First-principles data

ordered Ga0.5Al0.5As(010) surface (Cm), 6.0 Å film by LDA → EA 5.02 eV
Ti2ZrCN2 (I4/mmm), vanadium substitutional on Ti, 1 in 10 by r2SCAN (remark: doubtful: it includes the strain energy of another functional's geometry) → energy of substitution 1.63 eV
VPtSi(110) surface (F-43m), 8.2 Å film by RPBE → DOS within ~0.2 eV of E_F 0.704 states/eV per atom, spin polarisation in the vicinity of the Fermi level 36.52 %, maximum local spin moment 2.234 μ_B
WMoGe2Si2 (P4mm), Mn substitutional on W, 1 in 4 by PBE → unit-cell edge length a 3.268 Å, unit cell dimension c 8.059 Å, average bond length at the dopant site (10 nearest neighbors) 2.647 Å, ΔV_atom/V_atom -1.167 %
Cd2As2O7, (110) film, about 11 Å thick, with Se for the outermost O by PBEsol → EA 4.73 eV
CoAgCu2 (P-6m2) by MACE-MPA-0 (machine-learned potential) → V/N 13.5 Å3/atom
GeSi14C (P3m1), neutral Si vacancy defect (site 6 of 14), 48-atom cell, from the pure elements by PBEsol → formation energy E_f 3.36 eV
TaNb2Co8Al (Cm) by PBEsol → V/N 11.9 Å3/atom
Pt2CdSn(11-20) surface (P-6m2), 4.1 Å film by r2SCAN (remark: doubtful) → DOS within ~0.2 eV of E_F 0.584 states/eV per atom
MoSeTe (P-3m1), sheet, 1 layer by rev-vdW-DF2 → enthalpy of formation -0.36 eV/atom
CsCl-type TiRu(110) surface, 8.6 Å film by PBEsol → mean distance to the closest neighbouring atom 2.578 Å, geometric slab thickness excluding atomic radii 6.468 Å, shortest interatomic distance d_min 2.517 Å
ordered Sn0.625Ge0.375 (P-43m) by PBEsol → DOS within ~0.4 eV of E_F 0.113 states/eV per atom